- BiI6Sb (R3): PBE+D3(BJ) me* 0.50 m_0
- Ge2PbSi20Sn (P1): DFT (PBE) (remark: doubtful: the gap is so narrow that the bands may be inverted) me* 0.28 m_0
- cadmium chloride (CdCl2) (R-3m): GLLB-SC me* 0.43 m_0
- S2Sc2Se (I-4m2): DFT (PBEsol) me* 0.25 m_0
- HfS4Zr (P2/m): PBE+D3(BJ) (remark: doubtful) me* 0.55 m_0
- C4Hf3Sn (P-43m): DFT (PBE) me* 0.33 m_0
- Bi2Na2OS3 (Imm2): DFT (PBE) (remark: doubtful: the gap is so narrow that the bands may be inverted) me* 0.54 m_0
- ScIn2Cu3O6 (C2/m): DFT (PBEsol) me* 0.62 m_0
- WMo3S6Te2 (Pm): PBE+D3(BJ) (remark: doubtful: the gap is so narrow that the bands may be inverted) me* 0.63 m_0
- P-gold(I) bromide, sheet, 4-layer-thick film: rev-vdW-DF2 me* 0.61 m_0
- GeSe2Sn (P21/m), sheet, 2-layer-thick film: DFT (LDA) me* 0.16 m_0
- CdMg2O4Zn (P3m1): DFT (PBE) me* 0.24 m_0